First-principles data

Within ωB97X-D3(BJ), the product complex of the gas-phase silylation Rh(cod)Cp + SiH4 → Rh(SiH3)(cod) + CpH (singlet; cod: 1,5-cyclooctadiene) is found to have a r_Rh–C (bond cleaved in the reaction) of 2.14 Å, a Rh-C MBO (bond broken on reaction) of 2.29, a r_H–Si (bond cleaved in the reaction) of 2.57 Å, a H-Si MBO (bond broken on reaction) of 0.00, a Rh-Si internuclear distance for the bond formed in going from reactants to products of 2.37 Å and a Mayer bond order (MBO) of the Rh–Si bond created during the reaction of 0.81.
AlMe2Cl adsorbed on fluorinated wurtzite ZnO(10-10), with 11.9 F per nm² (coverage 0.75 per nm², reacted: split into AlC2H6 (on F, O and Zn) and Cl (on Zn), 1 Al-Cl bond opened) was studied in r²SCAN+rVV10 (remark: not checked against measurements; counts from the monomer, though the vapour can be largely dimers; the surface is metastable, as it has a lower form; other products may be lower), where its reactive chemisorption energy, gas-phase reference (negative = exothermic) equals -2.41 eV.
Within DFT (LDA), a 5-layer-thick WSe2 film stacked AbA-BcB-AbA-CaC-AbA (sites labeled bottom to top, uppercase for anions and lowercase for cations) (remark: not checked against measurements) is found to have a vacuum-aligned VBM (upper-side vacuum) of -5.050 eV and an E_CBM w.r.t. the vacuum above the top surface of -4.090 eV.
A pair made of nitrogen replacing oxygen and an oxygen vacancy defect (N_O–Vac_O) in α-Al2O3 (energetically preferred configuration in each charge state) was studied in DD-r²SCAN (remark: the supercell may bias an open shell's anisotropy; not checked against measurements), where its biaxial strain coefficient of the formation energy, (001) plane, tensile strain positive, charge state q = 0 equals -64 meV/%, its strain derivative of the defect formation energy for uniaxial stress along [100] (tensile strain positive), charge state 0, minimum over defect orientations equals -41 meV/% and its strain derivative of the defect formation energy for uniaxial stress along [100] (tensile strain positive), charge state 0, maximum over defect orientations equals 5 meV/%.
Within DFT-r2SCAN, polar Pca2₁ Hf0.5Zr0.5O2 with cation-site fractions of 12.5% In and 12.5% Nb (zero stress, single Hf12Zr12In4Nb4O64 SQS cell, homogeneous polarization switching with polar and spacer layers interchanged) (remark: the same calculation in r2SCAN+rVV10 missed its lab check; another path to the same state is lower; real films switch at far lower fields) is found to have an E_c,int from the path's maximum slope, forward direction of 14.0 MV/cm and an intrinsic coercive field from the maximum slope of the switching path, backward of 11.4 MV/cm.
an interstitial H atom beneath the NiSi2(111) surface with Si termination (H adlayer at 9.8 at./nm² (5 at./cell), most weakly held atom buried at its energetically preferred site 2.58–5.16 Å down, rest of the layer still on the surface) was studied in rev-vdW-DF2, where its lowest of three vibrational eigenfrequencies with only the H atom free to move equals 207 1/cm, its second lowest of the three H normal-mode frequencies in a rigid host equals 1167 1/cm and its highest of the three H normal-mode frequencies in a rigid host equals 1484 1/cm.
NbTe4 (#124) (cell and coordinates from the r²SCAN meta-GGA) was studied in HSE06 + Boltzmann transport with a constant mean free path (remark: not checked against measurements; without dispersion, so weakly bound layers or chains may lie too far apart), where its three-axis average of the transverse orbital MR at a field-mean free path product of 100 T nm equals 1.4 %, its three-axis average of the transverse orbital MR at a field-mean free path product of 1000 T nm equals 31 %, its orbital LMR at B × MFP = 100 T nm (mean of three axes) equals 0.75 % and its orbital LMR at B × MFP = 1000 T nm (mean of three axes) equals 22 %.
the isolated neutral P–La diatomic system (lowest-lying state found, unrestricted orbitals) was studied in scalar-relativistic r²SCAN, where its net number of unpaired electrons at 1.3 Å equals 2, its net number of unpaired electrons at 1.4 Å equals 2, its net number of unpaired electrons at 1.8 Å equals 0.00, its net number of unpaired electrons at 2 Å equals 0.00 and its net number of unpaired electrons at 2.2 Å equals 0.00.
Within PBEsol ΔSCF on r²SCAN+rVV10 geometries, a C atom (in C9H24HfN3; bonded to 3 H, C and Hf) of the adsorbed product of the step Hf(NEtMe)4 → Hf(NEtMe)3* + NEtMe* on bare β-Si3N4 (0001) surface (coverage = 0.67/nm2) (remark: its lab check passed, but had no case like this; the surface is metastable, as it has a lower form; the product may have lower forms) is found to have a C 1s binding energy (referenced to the vacuum level of the adsorbate-free surface, calibrated to one measured line) of 291.54 eV.
A Ga atom (bonded to 5 O at 1.85 to 2.03 Å) in a-In–Ga–Zn–O with cation ratio In:Ga:Zn = 1:3:2 (undefected host, quenched structure no. 7) was studied in r²SCAN with semicore states (remark: such values missed their lab check; a learned potential made the glass), where its C_Q(⁷¹Ga) equals 5.6 MHz.
An In atom (bonded to 6 O; to 5 O without the defect; 2.72 Å from the defect) at interstitial H (charge -1; as a hydroxyl; nearest metals Zn at 2.4 Å, Ga at 2.6 Å, In at 2.6 Å, In at 2.7 Å and Ga at 2.9 Å) in low-density a-InGaZnO4 (ρ = 5.24 g/cm³) was studied in LAK on r²SCAN geometries (remark: such values missed their lab check, which had only other elements; a learned potential made the glass; metals trap two of the electrons, and in HSE06 such forms are almost never as stable as charge +1), where its C_Q (e²qQ/h) of ¹¹⁵In equals 175 MHz.
Within DD-RSH-CAM, hydrogen replacing oxygen (H_O) in t-HfO2 (remark: the carriers may be the host's own; a further charge may be stable; this method missed its lab check) is found to have an upper limit of the stable charge-state range of 3 e and a q_min (lowest stable charge state) of 1 e.